Relaxed structures from a DFT study of C on Si's site at the threading edge (a-type) dislocation in SiC (P63mc)

They can include metastable forms and reference structures, such as a clean host or a free molecule. Learned potentials proposed many of the starting structures, and made any amorphous part.

The defect in the dipole's cell (C241Si239), relaxed in r2SCAN:
480
Lattice="13.9724 -16.1839 0.0157 16.7774 16.1839 -0.0009 0 0 10.0766" pbc="T T T"
Si 3.015 -3.27 0.006
Si 8.909 -3.34 0.008
Si 11.859 -3.204 0.007
Si 9.959 -0.53 0.007
Si 23.337 -0.301 0.011
Si 19.157 -0.205 0.039
Si 4.045 2.114 0.008
Si 7.648 2.096 0.022
Si 25.44 2.3 0.01
Si 24.165 5.035 0.01
Si 16.816 13.045 0
Si 4.819 -0.77 0.075
Si 7.127 -0.807 0.112
C 19.709 2.618 1.828
C 14.834 -13.964 1.9
C 10.407 -11.264 1.893
C 13.485 -11.275 1.899
C 16.621 -11.304 1.908
C 8.982 -8.616 1.887
C 12.031 -8.612 1.894
C 15.116 -8.579 1.901
C 18.234 -8.553 1.906
C 21.332 -8.534 1.908
C 7.482 -6.021 1.877
C 10.503 -5.977 1.888
C 13.534 -5.902 1.895
C 16.629 -5.822 1.9
C 22.902 -5.751 1.904
C 19.768 -5.711 1.91
C 5.966 -3.473 1.851
C 8.918 -3.381 1.883
C 3.032 -3.262 1.888
C 11.862 -3.231 1.895
C 14.901 -3.156 1.895
C 24.624 -3.084 1.905
C 18.048 -3.015 1.903
C 21.394 -2.922 1.887
C 7.326 -0.776 1.932
C 4.693 -0.675 1.927
C 10.052 -0.555 1.887
C 1.845 -0.491 1.875
C 12.992 -0.458 1.89
C 16.012 -0.376 1.891
C 26.54 -0.42 1.898
C 29.596 -0.446 1.897
C 23.465 -0.329 1.888
C 18.979 -0.023 1.886
C 4.094 2.107 1.896
C 7.495 2.055 1.904
C 10.774 2.208 1.894
C 28.495 2.245 1.896
C 13.88 2.301 1.884
C 25.453 2.287 1.892
C 16.832 2.434 1.857
C 22.492 2.404 1.892
C 5.814 4.822 1.893
C 8.973 4.886 1.901
C 12.098 4.974 1.891
C 24.156 4.987 1.887
C 15.145 5.051 1.881
C 18.15 5.112 1.879
C 21.164 5.119 1.885
C 22.715 7.635 1.88
C 10.468 7.674 1.892
C 13.56 7.703 1.886
C 16.61 7.721 1.883
C 19.65 7.689 1.877
C 21.203 10.213 1.875
C 18.182 10.331 1.883
C 12.059 10.386 1.887
C 15.142 10.377 1.886
C 16.825 13.032 1.887
C 13.771 13.06 1.888
Si 13.198 -14.861 2.528
Si 11.906 -12.166 2.527
Si 15.009 -12.18 2.524
Si 10.489 -9.504 2.526
Si 13.562 -9.492 2.526
Si 16.669 -9.483 2.526
Si 19.787 -9.501 2.525
Si 8.996 -6.876 2.524
Si 5.945 -6.832 2.523
Si 12.033 -6.842 2.525
Si 15.103 -6.771 2.525
Si 18.221 -6.696 2.526
Si 21.329 -6.671 2.53
Si 4.457 -4.252 2.515
Si 7.46 -4.304 2.515
Si 10.432 -4.225 2.521
Si 13.426 -4.114 2.523
Si 16.532 -4.002 2.524
Si 26.147 -4.011 2.533
Si 22.977 -3.928 2.543
Si 19.738 -3.826 2.538
Si 5.996 -1.769 2.51
Si 8.749 -1.638 2.519
Si 3.204 -1.499 2.534
Si 11.592 -1.444 2.52
Si 14.592 -1.366 2.516
Si 24.929 -1.312 2.537
Si 28.012 -1.349 2.531
Si 17.727 -1.207 2.521
Si 5.687 0.997 2.475
Si 9.283 1.163 2.505
Si 2.361 1.26 2.506
Si 12.445 1.316 2.513
Si 26.901 1.349 2.53
Si 15.48 1.401 2.507
Si 23.885 1.425 2.533
Si 18.372 1.637 2.517
Si 4.202 3.923 2.502
Si 7.415 3.896 2.5
Si 10.589 4.015 2.51
Si 13.678 4.093 2.514
Si 25.624 4.054 2.527
Si 16.68 4.185 2.514
Si 22.609 4.17 2.536
Si 19.664 4.275 2.548
Si 8.927 6.725 2.515
Si 24.212 6.733 2.526
Si 12.033 6.778 2.516
Si 15.096 6.818 2.518
Si 18.127 6.842 2.516
Si 21.174 6.832 2.521
Si 19.668 9.412 2.521
Si 10.483 9.495 2.517
Si 13.589 9.486 2.517
Si 16.644 9.472 2.52
Si 15.265 12.147 2.518
Si 18.276 12.08 2.521
Si 17.071 14.806 2.516
Si 21.93 -1.231 2.634
Si 20.961 1.621 2.655
C 5.971 -1.861 4.328
C 13.241 -14.865 4.427
C 11.928 -12.173 4.423
C 15.028 -12.184 4.425
C 10.498 -9.513 4.418
C 13.573 -9.497 4.422
C 16.676 -9.486 4.428
C 19.79 -9.515 4.434
C 5.938 -6.853 4.404
C 8.999 -6.89 4.408
C 12.034 -6.853 4.417
C 15.104 -6.773 4.425
C 18.224 -6.7 4.433
C 21.331 -6.683 4.437
C 4.451 -4.283 4.388
C 7.46 -4.338 4.392
C 10.429 -4.25 4.405
C 13.41 -4.125 4.419
C 16.527 -3.992 4.429
C 26.171 -4.018 4.433
C 19.752 -3.812 4.442
C 8.776 -1.714 4.401
C 3.246 -1.523 4.408
C 11.555 -1.469 4.415
C 14.558 -1.382 4.412
C 28.068 -1.359 4.425
C 21.998 -1.271 4.384
C 24.995 -1.311 4.425
C 17.729 -1.178 4.407
C 5.641 1.066 4.416
C 9.266 1.167 4.422
C 2.399 1.263 4.417
C 12.405 1.307 4.418
C 26.933 1.342 4.424
C 15.46 1.39 4.407
C 23.878 1.406 4.414
C 4.206 3.931 4.412
C 7.407 3.868 4.415
C 10.577 4.004 4.415
C 25.639 4.043 4.42
C 13.661 4.078 4.414
C 16.653 4.19 4.409
C 22.625 4.152 4.412
C 8.922 6.71 4.418
C 24.216 6.724 4.411
C 12.031 6.765 4.416
C 15.091 6.813 4.411
C 18.135 6.811 4.399
C 21.156 6.796 4.398
C 19.667 9.395 4.399
C 10.491 9.478 4.421
C 13.598 9.479 4.414
C 16.655 9.458 4.407
C 15.292 12.135 4.41
C 18.295 12.068 4.401
C 17.123 14.791 4.412
C 22.99 -3.959 4.452
C 20.808 1.689 4.534
C 18.421 1.795 4.471
C 19.653 4.112 4.463
Si 14.864 -13.969 5.047
Si 10.422 -11.274 5.048
Si 13.501 -11.282 5.045
Si 16.629 -11.308 5.04
Si 8.985 -8.624 5.045
Si 12.036 -8.62 5.045
Si 15.12 -8.583 5.043
Si 18.236 -8.563 5.045
Si 21.332 -8.547 5.047
Si 7.476 -6.045 5.043
Si 10.499 -5.992 5.044
Si 13.527 -5.909 5.043
Si 16.627 -5.821 5.044
Si 19.77 -5.721 5.044
Si 5.961 -3.523 5.045
Si 8.907 -3.436 5.049
Si 3.056 -3.28 5.034
Si 11.836 -3.246 5.042
Si 14.875 -3.16 5.041
Si 24.656 -3.084 5.049
Si 18.044 -2.994 5.045
Si 4.805 -0.694 5.001
Si 12.931 -0.469 5.045
Si 15.959 -0.363 5.039
Si 23.509 -0.357 5.032
Si 26.603 -0.43 5.049
Si 18.964 0.107 5.048
Si 7.492 2.014 5.039
Si 4.098 2.118 5.023
Si 10.757 2.204 5.037
Si 28.525 2.237 5.049
Si 13.86 2.288 5.04
C 19.654 2.603 5.014
Si 5.815 4.809 5.03
Si 8.966 4.863 5.027
Si 12.089 4.961 5.034
Si 15.132 5.047 5.041
Si 24.165 4.982 5.048
Si 18.151 5.072 5.045
Si 21.147 5.065 5.042
Si 22.703 7.608 5.042
Si 10.471 7.658 5.034
Si 13.562 7.696 5.037
Si 16.619 7.701 5.037
Si 19.648 7.672 5.038
Si 21.2 10.194 5.04
Si 18.193 10.32 5.036
Si 12.073 10.379 5.036
Si 15.159 10.367 5.037
Si 16.859 13.022 5.036
Si 13.808 13.054 5.034
Si 22.915 -5.773 5.053
Si 21.442 -2.927 5.062
Si 7.293 -1.04 5.101
Si 9.979 -0.57 5.062
Si 1.921 -0.502 5.057
Si 29.66 -0.455 5.054
Si 25.461 2.275 5.05
Si 22.469 2.403 5.064
Si 16.813 2.456 5.062
C 19.715 2.608 6.694
C 14.857 -13.966 6.942
C 10.424 -11.257 6.934
C 13.495 -11.271 6.935
C 16.622 -11.303 6.936
C 8.996 -8.592 6.926
C 12.034 -8.601 6.932
C 15.115 -8.579 6.937
C 18.234 -8.567 6.943
C 21.332 -8.544 6.946
C 7.484 -6.006 6.917
C 10.495 -5.955 6.926
C 13.525 -5.895 6.933
C 16.623 -5.831 6.941
C 19.758 -5.73 6.944
C 5.959 -3.5 6.906
C 8.878 -3.358 6.914
C 3.047 -3.278 6.904
C 11.824 -3.222 6.926
C 14.873 -3.157 6.933
C 24.608 -3.068 6.946
C 18.023 -3.043 6.941
C 5.141 -0.783 6.875
C 6.783 -0.81 6.888
C 9.818 -0.554 6.939
C 2.041 -0.507 6.939
C 12.885 -0.467 6.931
C 29.681 -0.451 6.942
C 15.928 -0.402 6.921
C 26.602 -0.424 6.939
C 18.952 -0.275 6.88
C 23.557 -0.346 6.914
C 4.102 2.118 6.926
C 7.584 2.088 6.936
C 10.797 2.226 6.933
C 28.527 2.244 6.937
C 13.878 2.296 6.93
C 25.493 2.291 6.936
C 16.849 2.38 6.935
C 22.607 2.53 6.91
C 5.826 4.801 6.932
C 8.991 4.901 6.923
C 12.106 4.985 6.926
C 15.156 5.042 6.927
C 24.188 5.038 6.927
C 18.148 5.129 6.915
C 21.173 5.176 6.902
C 10.469 7.682 6.929
C 13.565 7.708 6.927
C 16.614 7.728 6.919
C 19.645 7.711 6.913
C 22.717 7.661 6.917
C 21.198 10.221 6.913
C 18.186 10.339 6.916
C 12.058 10.396 6.93
C 15.15 10.386 6.923
C 16.853 13.034 6.919
C 13.786 13.065 6.924
C 22.885 -5.738 6.953
C 21.326 -2.868 6.96
Si 4.586 -2.491 7.546
Si 19.527 -2.03 7.549
Si 22.322 0.826 7.544
Si 20.116 0.946 7.476
Si 18.258 3.39 7.511
Si 21.159 3.472 7.503
Si 13.344 -13.05 7.568
Si 16.514 -13.107 7.569
Si 11.978 -10.374 7.566
Si 15.075 -10.385 7.565
Si 18.224 -10.424 7.566
Si 8.947 -10.327 7.568
Si 7.482 -7.721 7.563
Si 10.514 -7.712 7.565
Si 13.563 -7.688 7.564
Si 16.662 -7.658 7.563
Si 19.777 -7.602 7.565
Si 22.877 -7.587 7.571
Si 5.959 -5.184 7.564
Si 8.963 -5.104 7.567
Si 11.969 -5.008 7.562
Si 15.028 -4.956 7.562
Si 18.145 -4.864 7.56
Si 24.493 -4.866 7.567
Si 21.318 -4.766 7.568
Si 7.35 -2.551 7.569
Si 10.254 -2.336 7.563
Si 13.266 -2.256 7.56
Si 16.344 -2.185 7.557
Si 26.26 -2.195 7.567
Si 23.083 -2.085 7.566
Si 3.762 0.343 7.566
Si 8.098 0.335 7.585
Si 0.562 0.446 7.56
Si 11.244 0.449 7.567
Si 14.308 0.517 7.562
Si 25.153 0.525 7.568
Si 28.207 0.475 7.571
Si 17.312 0.611 7.554
Si 5.835 2.93 7.569
Si 9.124 3.092 7.557
Si 12.279 3.192 7.558
Si 27.052 3.162 7.567
Si 15.314 3.268 7.568
Si 24.102 3.309 7.572
Si 7.386 5.777 7.553
Si 10.518 5.862 7.554
Si 13.608 5.922 7.558
Si 22.703 5.948 7.567
Si 16.636 5.979 7.56
Si 19.652 5.996 7.558
Si 21.187 8.509 7.56
Si 12.02 8.599 7.555
Si 15.098 8.615 7.556
Si 18.142 8.596 7.557
Si 19.731 11.161 7.556
Si 13.638 11.286 7.554
Si 16.707 11.265 7.555
Si 18.429 13.904 7.555
Si 15.385 13.96 7.554
C 7.485 -7.704 9.444
C 5.963 -5.152 9.435
C 8.98 -5.086 9.449
C 4.529 -2.476 9.429
C 7.407 -2.509 9.433
C 3.573 0.37 9.435
C 8.296 0.375 9.441
C 11.353 0.472 9.449
C 17.446 0.621 9.437
C 22.024 0.841 9.423
C 20.397 0.929 9.385
C 15.357 3.284 9.446
C 18.297 3.394 9.391
C 21.181 3.527 9.386
C 16.652 5.982 9.445
C 19.657 6.015 9.437
C 22.706 5.967 9.444
C 21.192 8.523 9.441
C 15.095 8.622 9.448
C 18.138 8.604 9.444
C 19.717 11.168 9.446
C 16.69 11.275 9.449
C 18.379 13.916 9.446
C 15.337 13.968 9.449
C 14.436 -15.725 9.46
C 16.484 -13.097 9.473
C 13.307 -13.041 9.464
C 11.962 -10.366 9.459
C 15.063 -10.378 9.467
C 18.223 -10.424 9.473
C 8.933 -10.323 9.452
C 10.513 -7.705 9.454
C 13.562 -7.679 9.462
C 16.665 -7.652 9.467
C 19.775 -7.591 9.473
C 22.876 -7.58 9.474
C 11.983 -4.992 9.458
C 15.044 -4.945 9.461
C 18.156 -4.853 9.466
C 24.479 -4.858 9.468
C 21.316 -4.766 9.473
C 10.304 -2.311 9.452
C 13.315 -2.24 9.457
C 16.393 -2.173 9.461
C 26.212 -2.19 9.468
C 23.032 -2.089 9.47
C 19.584 -2.023 9.481
C 14.399 0.534 9.453
C 25.024 0.539 9.462
C 28.124 0.484 9.462
C 5.839 2.89 9.466
C 9.157 3.109 9.465
C 12.319 3.21 9.455
C 27.014 3.173 9.456
C 24.065 3.306 9.452
C 7.386 5.78 9.46
C 10.528 5.874 9.458
C 13.622 5.933 9.451
C 12.018 8.607 9.453
C 13.619 11.294 9.451
Si 14.806 -13.961 10.087
Si 13.473 -11.265 10.085
Si 16.605 -11.297 10.087
Si 10.402 -11.249 10.085
Si 8.986 -8.585 10.084
Si 12.028 -8.594 10.083
Si 15.109 -8.572 10.083
Si 18.232 -8.561 10.084
Si 21.332 -8.535 10.086
Si 7.483 -5.984 10.082
Si 10.502 -5.948 10.082
Si 13.534 -5.884 10.081
Si 16.63 -5.821 10.08
Si 19.757 -5.728 10.085
Si 22.885 -5.732 10.081
Si 5.96 -3.436 10.065
Si 14.908 -3.14 10.079
Si 24.58 -3.055 10.084
Si 18.053 -3.024 10.078
Si 21.325 -2.896 10.066
Si 1.91 -0.495 10.068
Si 12.974 -0.447 10.081
Si 16.033 -0.378 10.08
Si 26.5 -0.411 10.087
Si 29.597 -0.442 10.087
Si 10.852 2.239 10.079
Si 13.935 2.311 10.075
Si 28.476 2.25 10.085
Si 16.93 2.392 10.052
Si 22.525 2.511 10.075
Si 19.804 2.584 10.052
Si 5.826 4.801 10.07
Si 9.007 4.914 10.077
Si 12.126 4.997 10.075
Si 15.179 5.052 10.074
Si 18.182 5.118 10.07
Si 21.171 5.182 10.081
Si 10.475 7.691 10.072
Si 13.569 7.716 10.074
Si 16.618 7.732 10.077
Si 19.649 7.724 10.079
Si 22.72 7.674 10.082
Si 21.203 10.243 10.079
Si 18.175 10.344 10.078
Si 12.049 10.406 10.071
Si 15.138 10.393 10.074
Si 13.751 13.076 10.074

The defect in the dipole's cell (C241Si239), relaxed in r2SCAN:
480
Lattice="13.9724 -16.1839 0.0157 16.7774 16.1839 -0.0009 0 0 10.0766" pbc="T T T"
Si 19.767 -5.707 0.012
Si 3.016 -3.271 0.005
Si 8.909 -3.336 0.008
Si 11.857 -3.201 0.008
Si 21.366 -2.844 0.036
Si 9.949 -0.525 0.008
Si 12.959 -0.444 0.006
Si 16.018 -0.375 0.01
Si 4.047 2.116 0.009
Si 7.643 2.102 0.023
Si 10.841 2.245 0.003
Si 9.004 4.921 0.001
Si 21.182 5.184 0.009
Si 4.814 -0.77 0.075
Si 7.119 -0.805 0.111
Si 23.298 -0.341 0.055
Si 19.154 -0.227 0.091
C 5.965 -3.473 1.849
C 14.841 -13.963 1.899
C 10.412 -11.271 1.89
C 13.491 -11.276 1.898
C 16.628 -11.3 1.908
C 8.99 -8.614 1.884
C 12.034 -8.614 1.893
C 15.12 -8.58 1.901
C 18.242 -8.541 1.907
C 21.335 -8.523 1.91
C 7.487 -6.018 1.876
C 10.505 -5.974 1.887
C 13.535 -5.905 1.895
C 16.631 -5.824 1.9
C 19.79 -5.676 1.911
C 22.914 -5.744 1.904
C 8.915 -3.375 1.883
C 3.033 -3.264 1.887
C 11.858 -3.229 1.896
C 14.895 -3.159 1.898
C 24.665 -3.105 1.894
C 18.042 -3.015 1.905
C 7.311 -0.768 1.933
C 4.686 -0.676 1.926
C 1.842 -0.491 1.874
C 10.037 -0.549 1.886
C 12.968 -0.455 1.891
C 15.974 -0.381 1.897
C 26.535 -0.426 1.894
C 29.596 -0.446 1.896
C 18.958 -0.067 1.907
C 4.1 2.107 1.896
C 7.494 2.059 1.904
C 10.763 2.214 1.894
C 28.502 2.243 1.893
C 13.863 2.303 1.882
C 25.451 2.26 1.885
C 16.82 2.423 1.86
C 22.53 2.403 1.87
C 19.694 2.612 1.853
C 5.817 4.828 1.894
C 8.971 4.893 1.901
C 12.095 4.977 1.891
C 15.146 5.046 1.881
C 24.171 4.99 1.879
C 18.142 5.121 1.875
C 21.178 5.122 1.88
C 22.725 7.636 1.878
C 10.471 7.677 1.892
C 13.564 7.698 1.886
C 16.61 7.722 1.882
C 19.655 7.687 1.879
C 21.207 10.212 1.874
C 18.186 10.329 1.883
C 12.071 10.378 1.886
C 15.147 10.377 1.884
C 16.831 13.031 1.886
C 13.786 13.058 1.885
C 21.556 -2.768 1.955
C 23.347 -0.482 1.959
Si 13.205 -14.861 2.526
Si 11.912 -12.169 2.525
Si 15.016 -12.179 2.524
Si 10.493 -9.507 2.525
Si 13.566 -9.494 2.526
Si 16.676 -9.478 2.526
Si 19.792 -9.493 2.526
Si 9 -6.875 2.523
Si 5.951 -6.83 2.522
Si 12.033 -6.844 2.524
Si 15.104 -6.775 2.525
Si 18.232 -6.679 2.528
Si 21.341 -6.655 2.53
Si 4.458 -4.253 2.514
Si 7.46 -4.302 2.514
Si 10.428 -4.222 2.521
Si 13.421 -4.118 2.523
Si 16.529 -4.01 2.525
Si 26.171 -4.021 2.528
Si 23.025 -3.917 2.537
Si 19.765 -3.766 2.549
Si 5.986 -1.77 2.51
Si 8.736 -1.631 2.519
Si 3.199 -1.501 2.533
Si 11.573 -1.442 2.52
Si 14.562 -1.369 2.513
Si 28.012 -1.351 2.529
Si 24.935 -1.34 2.528
Si 17.689 -1.211 2.505
Si 5.697 0.989 2.473
Si 9.273 1.171 2.505
Si 2.367 1.26 2.505
Si 12.427 1.32 2.512
Si 26.91 1.342 2.526
Si 15.456 1.399 2.507
Si 23.876 1.374 2.541
Si 18.355 1.566 2.478
Si 4.207 3.925 2.501
Si 7.414 3.901 2.501
Si 10.585 4.021 2.51
Si 25.628 4.04 2.523
Si 13.673 4.094 2.513
Si 16.683 4.174 2.508
Si 22.631 4.173 2.528
Si 19.663 4.302 2.526
Si 8.928 6.732 2.516
Si 24.223 6.735 2.522
Si 12.034 6.78 2.516
Si 15.099 6.815 2.516
Si 18.125 6.848 2.52
Si 21.184 6.836 2.524
Si 19.672 9.411 2.521
Si 10.49 9.496 2.516
Si 13.597 9.48 2.516
Si 16.647 9.473 2.519
Si 15.274 12.146 2.517
Si 18.28 12.079 2.521
Si 17.071 14.806 2.515
Si 21.017 1.678 2.638
C 22.215 -1.44 2.696
C 22.129 -1.367 4.07
C 5.965 -1.861 4.327
C 13.258 -14.866 4.426
C 11.939 -12.174 4.421
C 15.036 -12.183 4.424
C 10.506 -9.512 4.416
C 13.577 -9.499 4.422
C 16.681 -9.484 4.429
C 19.794 -9.51 4.435
C 9.003 -6.885 4.406
C 12.034 -6.855 4.416
C 5.948 -6.84 4.402
C 15.1 -6.784 4.426
C 18.227 -6.698 4.435
C 21.336 -6.675 4.437
C 4.451 -4.281 4.387
C 7.461 -4.333 4.391
C 10.424 -4.248 4.405
C 13.398 -4.133 4.419
C 16.505 -4.025 4.431
C 23.013 -3.965 4.446
C 26.184 -4.024 4.429
C 19.74 -3.812 4.441
C 8.762 -1.708 4.4
C 3.243 -1.524 4.408
C 11.531 -1.47 4.414
C 14.507 -1.398 4.411
C 28.075 -1.361 4.424
C 17.611 -1.279 4.4
C 25.017 -1.323 4.415
C 5.648 1.064 4.417
C 9.25 1.173 4.423
C 2.407 1.263 4.416
C 12.373 1.309 4.418
C 26.97 1.339 4.419
C 15.394 1.387 4.413
C 23.969 1.416 4.408
C 18.278 1.606 4.39
C 21.081 1.557 4.416
C 4.212 3.932 4.411
C 7.407 3.873 4.415
C 10.571 4.009 4.415
C 25.657 4.044 4.416
C 13.654 4.079 4.413
C 16.664 4.171 4.407
C 22.65 4.172 4.404
C 19.655 4.272 4.402
C 8.923 6.715 4.419
C 24.23 6.734 4.408
C 12.031 6.768 4.416
C 15.095 6.807 4.41
C 18.122 6.838 4.403
C 21.179 6.827 4.401
C 19.669 9.4 4.399
C 10.495 9.48 4.421
C 13.604 9.475 4.413
C 16.654 9.465 4.406
C 15.297 12.136 4.409
C 18.297 12.068 4.4
C 17.125 14.79 4.411
Si 14.874 -13.969 5.047
Si 10.434 -11.272 5.045
Si 13.508 -11.283 5.044
Si 16.635 -11.308 5.04
Si 8.995 -8.619 5.043
Si 12.04 -8.621 5.044
Si 15.121 -8.589 5.044
Si 18.24 -8.561 5.045
Si 21.334 -8.541 5.047
Si 7.483 -6.038 5.042
Si 10.5 -5.99 5.043
Si 13.524 -5.915 5.043
Si 16.619 -5.838 5.046
Si 19.773 -5.72 5.045
Si 5.96 -3.522 5.045
Si 8.903 -3.43 5.048
Si 3.056 -3.28 5.034
Si 11.827 -3.246 5.042
Si 14.859 -3.172 5.043
Si 24.674 -3.088 5.049
Si 21.445 -2.942 4.991
Si 4.799 -0.695 5.001
Si 12.897 -0.467 5.047
Si 15.871 -0.369 5.046
Si 26.613 -0.431 5.045
Si 23.534 -0.34 4.963
Si 7.487 2.017 5.039
Si 4.103 2.118 5.022
Si 10.739 2.208 5.038
Si 28.546 2.235 5.047
Si 13.824 2.291 5.042
Si 25.513 2.277 5.047
Si 22.559 2.409 5.032
Si 19.718 2.538 5.037
Si 5.817 4.813 5.03
Si 8.963 4.869 5.027
Si 12.085 4.965 5.034
Si 15.134 5.038 5.037
Si 24.185 4.993 5.042
Si 18.143 5.104 5.041
Si 21.173 5.102 5.034
Si 22.719 7.625 5.041
Si 10.473 7.661 5.034
Si 13.565 7.693 5.036
Si 16.614 7.714 5.037
Si 19.653 7.678 5.038
Si 21.204 10.197 5.039
Si 18.195 10.322 5.036
Si 12.081 10.377 5.035
Si 15.161 10.37 5.036
Si 16.862 13.022 5.035
Si 13.815 13.053 5.032
Si 22.923 -5.769 5.054
Si 18.009 -3.043 5.051
Si 7.28 -1.031 5.099
Si 9.963 -0.565 5.063
Si 1.921 -0.501 5.056
Si 29.664 -0.455 5.052
Si 18.69 -0.017 5.093
Si 16.774 2.426 5.052
C 14.863 -13.965 6.941
C 10.431 -11.258 6.932
C 13.5 -11.271 6.934
C 16.626 -11.3 6.936
C 9.002 -8.591 6.924
C 12.038 -8.602 6.931
C 15.118 -8.581 6.937
C 18.238 -8.562 6.945
C 21.334 -8.537 6.947
C 7.488 -6.004 6.916
C 10.497 -5.954 6.925
C 13.525 -5.897 6.934
C 16.622 -5.836 6.943
C 19.764 -5.718 6.948
C 5.959 -3.499 6.906
C 8.876 -3.355 6.914
C 3.048 -3.278 6.904
C 11.82 -3.221 6.926
C 14.867 -3.159 6.934
C 18.014 -3.052 6.946
C 24.617 -3.068 6.943
C 21.333 -2.83 6.908
C 5.137 -0.782 6.875
C 6.776 -0.807 6.888
C 9.806 -0.55 6.94
C 2.04 -0.506 6.938
C 12.866 -0.464 6.932
C 29.681 -0.451 6.94
C 15.9 -0.4 6.926
C 23.525 -0.354 6.86
C 26.597 -0.424 6.938
C 18.927 -0.287 6.889
C 4.105 2.12 6.926
C 7.579 2.093 6.937
C 10.785 2.231 6.934
C 28.535 2.243 6.936
C 13.863 2.3 6.931
C 25.505 2.286 6.935
C 16.847 2.381 6.931
C 22.612 2.523 6.896
C 19.727 2.586 6.9
C 5.827 4.806 6.932
C 8.989 4.906 6.923
C 12.102 4.989 6.926
C 15.156 5.041 6.924
C 24.197 5.037 6.922
C 18.152 5.124 6.917
C 21.178 5.166 6.902
C 10.469 7.687 6.93
C 13.567 7.708 6.926
C 16.614 7.73 6.92
C 19.649 7.708 6.913
C 22.724 7.663 6.916
C 21.202 10.221 6.912
C 18.189 10.338 6.915
C 12.063 10.396 6.928
C 15.153 10.386 6.923
C 16.856 13.034 6.918
C 13.791 13.065 6.921
C 22.887 -5.728 6.955
Si 4.586 -2.491 7.545
Si 23.086 -2.082 7.543
Si 22.311 0.82 7.534
Si 13.35 -13.05 7.567
Si 16.519 -13.105 7.569
Si 11.983 -10.375 7.565
Si 15.079 -10.385 7.565
Si 18.227 -10.42 7.567
Si 8.954 -10.328 7.565
Si 7.489 -7.72 7.563
Si 10.519 -7.711 7.564
Si 13.566 -7.69 7.564
Si 16.664 -7.659 7.566
Si 19.782 -7.593 7.569
Si 22.878 -7.579 7.573
Si 5.961 -5.184 7.563
Si 8.966 -5.101 7.567
Si 11.969 -5.007 7.563
Si 15.027 -4.959 7.564
Si 18.142 -4.869 7.566
Si 24.5 -4.864 7.566
Si 21.324 -4.742 7.566
Si 7.348 -2.548 7.569
Si 10.25 -2.332 7.564
Si 13.259 -2.254 7.561
Si 16.334 -2.188 7.563
Si 26.266 -2.197 7.564
Si 19.524 -2.043 7.555
Si 3.76 0.344 7.566
Si 8.089 0.34 7.586
Si 0.562 0.447 7.559
Si 11.229 0.454 7.569
Si 14.282 0.522 7.568
Si 25.135 0.517 7.559
Si 28.206 0.475 7.57
Si 17.27 0.623 7.578
Si 20.101 0.911 7.556
Si 5.835 2.934 7.569
Si 9.117 3.097 7.558
Si 12.267 3.198 7.56
Si 27.06 3.16 7.568
Si 15.303 3.269 7.565
Si 24.11 3.304 7.562
Si 18.241 3.398 7.561
Si 21.187 3.472 7.552
Si 7.385 5.784 7.554
Si 10.515 5.867 7.554
Si 13.608 5.923 7.556
Si 22.711 5.948 7.562
Si 16.636 5.98 7.559
Si 19.657 5.993 7.559
Si 21.191 8.508 7.559
Si 12.023 8.599 7.555
Si 15.099 8.616 7.556
Si 18.145 8.594 7.556
Si 19.734 11.16 7.556
Si 13.642 11.287 7.553
Si 16.711 11.265 7.555
Si 18.431 13.904 7.554
Si 15.389 13.96 7.552
C 8.941 -10.323 9.448
C 7.491 -7.703 9.442
C 5.966 -5.152 9.434
C 8.983 -5.083 9.449
C 4.529 -2.476 9.428
C 7.407 -2.505 9.433
C 23.046 -2.094 9.445
C 3.571 0.373 9.435
C 8.288 0.38 9.441
C 11.341 0.478 9.45
C 17.432 0.625 9.443
C 22.023 0.827 9.432
C 20.393 0.901 9.434
C 15.347 3.284 9.443
C 24.075 3.303 9.439
C 18.282 3.399 9.426
C 21.195 3.521 9.419
C 13.62 5.934 9.45
C 16.648 5.985 9.443
C 19.661 6.01 9.438
C 22.715 5.967 9.439
C 21.197 8.521 9.441
C 15.097 8.623 9.448
C 18.141 8.602 9.444
C 19.721 11.167 9.445
C 13.625 11.294 9.449
C 16.694 11.274 9.448
C 18.381 13.916 9.445
C 15.342 13.967 9.447
C 14.436 -15.724 9.459
C 16.489 -13.094 9.473
C 13.312 -13.04 9.463
C 11.967 -10.367 9.458
C 15.067 -10.377 9.467
C 18.227 -10.417 9.474
C 10.519 -7.703 9.452
C 13.566 -7.679 9.462
C 16.667 -7.651 9.468
C 19.781 -7.577 9.476
C 22.878 -7.571 9.475
C 11.985 -4.99 9.458
C 15.045 -4.945 9.462
C 18.156 -4.853 9.47
C 24.489 -4.86 9.465
C 21.327 -4.728 9.491
C 10.302 -2.307 9.453
C 13.312 -2.236 9.458
C 16.39 -2.171 9.464
C 26.222 -2.193 9.462
C 19.592 -2.028 9.489
C 14.382 0.538 9.455
C 25.001 0.522 9.475
C 28.121 0.483 9.461
C 5.839 2.895 9.467
C 9.15 3.115 9.465
C 12.308 3.214 9.456
C 27.018 3.17 9.456
C 7.386 5.789 9.461
C 10.526 5.879 9.458
C 12.021 8.606 9.452
Si 14.811 -13.959 10.086
Si 10.407 -11.252 10.083
Si 13.478 -11.265 10.085
Si 16.609 -11.294 10.087
Si 8.992 -8.585 10.081
Si 12.031 -8.595 10.082
Si 15.113 -8.573 10.083
Si 18.237 -8.553 10.085
Si 21.334 -8.526 10.088
Si 7.487 -5.982 10.081
Si 10.505 -5.946 10.082
Si 13.535 -5.885 10.081
Si 16.632 -5.821 10.081
Si 22.893 -5.721 10.083
Si 5.96 -3.435 10.064
Si 14.905 -3.14 10.082
Si 24.596 -3.059 10.077
Si 18.056 -3.025 10.082
Si 1.909 -0.494 10.068
Si 26.495 -0.416 10.084
Si 29.596 -0.442 10.086
Si 28.48 2.249 10.084
Si 13.922 2.315 10.075
Si 25.441 2.29 10.082
Si 16.913 2.392 10.064
Si 22.544 2.5 10.071
Si 19.802 2.578 10.07
Si 5.827 4.807 10.071
Si 12.122 5.001 10.075
Si 24.174 5.032 10.078
Si 15.176 5.053 10.073
Si 18.176 5.126 10.076
Si 10.476 7.696 10.072
Si 13.571 7.716 10.073
Si 16.619 7.733 10.076
Si 19.654 7.721 10.079
Si 22.728 7.674 10.079
Si 21.206 10.242 10.078
Si 18.179 10.342 10.077
Si 12.056 10.404 10.07
Si 15.142 10.393 10.074
Si 16.82 13.045 10.076
Si 13.759 13.075 10.071
